1-hexyne adsorbed on clean TiN(100) surface (slab cell with a surface area of 1.16 nm²) was studied in r2SCAN+rVV10, where its shortest distance from the molecule's C to the surface's Ti equals 2.14 Å, its elongation of the molecule's most stretched C-C bond on adsorption equals 12 % and its net Bader charge of the adsorbed molecule equals -1.00 e.